First-principles data

cubic indium(III) oxide, N_O-Ga_In complex, charge +2, spin 1/2, on the In site with 6 O at a mean 2.19 Å, about C1 symmetry, nucleus: In with 5 O at 2.16 to 2.18 Å and 1 N at 2.54 Å, 2.54 Å from the atom with the most spin | r2SCAN on HSE06 geometries (remark: the isotropic part lacks core polarization) | isotropic hyperfine coupling constant a_iso for ¹¹⁵In: -76.0 MHz | ¹¹⁵In dipolar hyperfine coupling T (A∥ = A_iso + 2T): -1.78 MHz